First-principles data

r2SCAN+rVV10 predicts that the etch step H(g) → H (on the site's neighbour Ge), with the surface's Ge-Ge parted (the first reaction of H• near the Ge-Ge back bond of (*Ge)(*Si)(*SiF)GeF) on (100)-oriented Si<sub>0.5</sub>Ge<sub>0.5</sub> with a 2×1 surface whose dimer atoms each carry one F (near the site: one Ge that starts bonded to Si at 2.37, Ge at 2.43, Ge at 2.45 and Ge at 2.45 Å, 1.22 nm² cell) (remark: one random arrangement of the alloy) has a bond length d_Ge–H in the product for the bond formed in the reaction of 1.56 Å.